First-principles data

We ran DFT-PBE on IPTi2 (P-6m2, hexagonal) and found that its DOS near E_F (about ±0.4 eV) is 0.683 states/eV per atom, its G_H is 51.48 GPa, its Young's modulus (Voigt–Reuss–Hill average) is 127.4 GPa, its elastic tensor component C11 is 136.8 GPa, its elastic tensor component C12 is 59.91 GPa and its elastic tensor component C13 is 41.46 GPa. We ran AM05 on FeNiB2 (Pmc21) (1 + 1 superlattice) (remark: doubtful: the average over energy may be far from the value at the Fermi level itself, and can even change the other way) and found that its DOS near E_F (about ±0.4 eV) is 0.402 states/eV per atom. When CMo2NRuTi (Imm2, orthorhombic) (superlattice with 1/1 periodicity) is calculated with rev-vdW-DF2, the DOS near E_F (about ±0.4 eV) is 0.552 states/eV per atom. We ran SCAN on SbAlNAs (P3m1) (remark: doubtful) and found that its DOS near E_F (about ±0.4 eV) is 0.125 states/eV per atom. We ran DFT-r2SCAN on Fe2MnNiB4 (Pm) (1 + 1 superlattice) and found that its DOS near E_F (about ±0.4 eV) is 0.409 states/eV per atom, its spin polarization near the Fermi level is -23.73 % and its largest atomic spin magnetic moment is 2.117 μB. We ran DFT-PBEsol on TaVCo6 (Cmme) (2 + 2 superlattice) and found that its DOS near E_F (about ±0.4 eV) is 1.171 states/eV per atom, its spin polarization near the Fermi level is -29.14 % and its largest atomic spin magnetic moment is 1.004 μB. When PtSi2Ti (Pmn2_1, orthorhombic) is calculated with optB88-vdW, the DOS near E_F (about ±0.4 eV) is 0.417 states/eV per atom. We ran LAK on Si3CSn2 (Cm) and found that its DOS near E_F (about ±0.4 eV) is 0.322 states/eV per atom. When ordered Hf0.5Ti0.5N (P-6m2, hexagonal) is calculated with DFT-PBE, the DOS near E_F (about ±0.4 eV) is 0.268 states/eV per atom. We ran RPBE on hcp columbium (P6_3/mmc, hexagonal) and found that its DOS near E_F (about ±0.4 eV) is 1.371 states/eV per atom. We ran DFT-PBEsol on HfTaZr2Nb2N6 (P3m1) (1 + 1 superlattice) and found that its DOS near E_F (about ±0.4 eV) is 0.378 states/eV per atom. We ran TPSS on C2Ge4Si4SnZr (Pmm2, orthorhombic) (superlattice with 1/1 periodicity) (remark: doubtful) and found that its DOS near E_F (about ±0.4 eV) is 0.321 states/eV per atom. We ran DFT-PBE on CNNbTa (Pmm2, orthorhombic) (superlattice with 4/4 periodicity) and found that its DOS near E_F (about ±0.4 eV) is 0.528 states/eV per atom. When Al4As4BiIn2P (P3m1, trigonal) (superlattice with 2/2 periodicity) is calculated with DFT-r2SCAN, the DOS near E_F (about ±0.4 eV) is 0.125 states/eV per atom. We ran DFT (LDA) on ordered Cd0.5Hg0.5As2 (F222, orthorhombic) (superlattice with 1/1 periodicity) and found that its DOS near E_F (about ±0.4 eV) is 0.144 states/eV per atom. We ran DFT (LDA) on CHf2N (P4/mmm, tetragonal) (superlattice with 1/1 periodicity) and found that its DOS near E_F (about ±0.4 eV) is 0.221 states/eV per atom.